First-principles data

rhenium [P6₃/mmc, hexagonal], I2 stacking fault on (0001), under 2% compressive biaxial strain in the plane / LDA on r2SCAN geometries (remark: not checked against measurements) / planar fault energy: 236 mJ/m²
silicon carbide [F4̄3m, cubic], intrinsic SF on (111), under 2% compressive biaxial strain in the plane / LDA on r2SCAN geometries (remark: not checked against measurements) / planar fault energy: -21.4 mJ/m²